Computed values

HSE06 run on alpha-Al2O3 in R-3c, Cl on O's site next to interstitial H, charge +1, spin 1/2, about C1 symmetry, nucleus: H with 2 Al at 1.83 to 1.93 Å and 6 O at 2.00 to 2.09 Å, part of the defect and with the most spin (remark: this charge is never the stable one) finished: isotropic ¹H hyperfine coupling a = 1395 MHz, axial ¹H hyperfine coupling b (A∥ = a + 2b) = 9.58 MHz, net spin on the atom (in its Voronoi cell) = 0.644 electrons, net s spin on the atom (in its PAW sphere) = 0.362 electrons, net p spin on the atom (in its PAW sphere) = 0.002 electrons
r2SCAN+rVV10 run on bare SnO2 rutile (110), etch step CH3F(g) → CH3 (on 1 O) + F (on 1 Sn) (CH3F breaking its C-F bond), simulation cell of 1.29 nm² (remark: sensitive to the slab's thickness) finished: calculated gap of the thin slab with its surface states (before the step) = 1.41 eV, calculated gap of the thin slab with its surface states (at the transition state) = 1.44 eV, calculated gap of the thin slab with its surface states (with the products adsorbed) = 1.43 eV